First-principles data

HSE06 predicts that CrB-type YGe in Cmcm (r2SCAN structure, axes c < a < b) has an areal ballistic conductance for transport normal to the (001) plane of 0.680 ×10¹⁵ S/m², an areal ballistic conductance for transport normal to the (100) plane of 0.169 ×10¹⁵ S/m², an areal ballistic conductance for transport normal to the (010) plane of 0.269 ×10¹⁵ S/m², an areal ballistic conductance for transport normal to the (110) plane of 0.193 ×10¹⁵ S/m², an areal ballistic conductance for transport normal to the (101) plane of 0.510 ×10¹⁵ S/m² and an areal ballistic conductance for transport normal to the (011) plane of 0.641 ×10¹⁵ S/m².
LAK predicts that hexagonal YAgSn in P63mc, No. 186 (at the r2SCAN equilibrium geometry) has an areal ballistic conductance for transport normal to the (0001) plane of 0.0648 ×10¹⁵ S/m², an areal ballistic conductance for transport normal to the (10-10) plane of 0.102 ×10¹⁵ S/m², an areal ballistic conductance for transport normal to the (11-20) plane of 0.105 ×10¹⁵ S/m² and an areal ballistic conductance for transport normal to the (10-11) plane of 0.0960 ×10¹⁵ S/m².